First-principles data

DFT (r2SCAN) predicts that the Mössbauer signal from 197Au nuclei in trigonal Au2MoPd2 (P-3m1) has an Au Mössbauer ΔEQ of 1.13 mm/s, an EFG tensor eigenvalue Vzz for Au of 10.7 ×10²¹ V/m² and an Au quadrupolar asymmetry parameter ηQ of 0.00. DFT (r2SCAN) gives monoclinic Mn2NbTe3 (P21/m) a TN of 458 K. HSE06 with spin–orbit coupling predicts that holes in InF3 (R-3c) has a Seebeck coefficient S at room temperature and doping concentration 1e+21 cm⁻³ of 169 uV/K. r²SCAN with spin–orbit coupling gives cubic Cr6Ni16Si7 (Fm-3m) a magnetic anisotropy constant K of -0.14 MJ/m³ and a magnetocrystalline energy of -0.049 meV per magnetic atom. DFT (r2SCAN) predicts that monoclinic IrLi2MnO6 (C2) has a TN of 131 K, a magnetic transition temperature (MFA) of 326 K, a Curie–Weiss temperature of -475 K, a magnon bandwidth of 61 meV and a maximum magnon velocity of 19 km s⁻¹. DFT (r2SCAN) predicts that La2Pt2Ag3 (C2/m) has a La quadrupolar asymmetry parameter ηQ of 0.64, an EFG tensor eigenvalue Vzz for Pt of 28.3 ×10²¹ V/m² and a Pt quadrupolar asymmetry parameter ηQ of 0.88. r²SCAN+rVV10 predicts that hexagonal As3Ba3Sr2 (P63/mcm) has a net spin moment of 0.0 μB per atom. r²SCAN with HSE06 band edges predicts that In_Al in monoclinic ordered In0.75Al0.25N (Cm) (host decomposition products as atomic reservoirs) (remark: Its formation energy is below zero at every Fermi level, so either the crystal takes up this defect in bulk, or a competing phase that would limit it isn't listed) has a ΔEf(q = 0) with the Fermi energy at the VBM of -0.63 eV.